DFT results

Q: What does r²SCAN give for an O atom (neighbours In at 2.03 Å (which has 4 O), In at 2.07 Å (5 O), In at 2.18 Å (6 O); 3.32 Å from the defect) at an O vacancy (charge +1; the missing O was bonded to 2 In and 2 Zn; nearest metals In at 1.9 Å, In at 2.2 Å, Zn at 2.4 Å, Zn at 3.1 Å and Zn at 3.6 Å) in amorphous InGaZnO4 of low density (5.53 g/cm³) (remark: a learned potential made the glass; this form is never the stable one in HSE06)?
A: The s-channel spin population in the atom's projector augmented-wave sphere is 0.002 electrons and the atomic p spin population (PAW sphere) is 0.046 electrons.